Simulation summary

When an O atom (bonded to 2 In and 1 Ga at 1.85 to 2.11 Å) in amorphous InGaZnO4 (cooled at 3 K/ps) (defect-free, quenched sample 4) is calculated with LAK on r2SCAN geometries (remark: such values missed their lab check; a learned potential made the glass), the oxygen-17 quadrupolar coupling C_Q is 4.76 MHz.